Calculated properties

Formula, System, Functional, Remark, Initial-state Zn 1s binding-energy shift (relative to its element's mean in the defect-free film) [eV]
underdense amorphous InGaZnO4 of density 5.24 g/cm³, "Zn atom (neighbours O at 1.92, 1.92, 1.97 and 2.07 Å; nearest metal Zn at 2.92 Å), quenched, defect-free, sample ID 5", r2SCAN, not checked against measurements; a learned potential made the glass, -0.27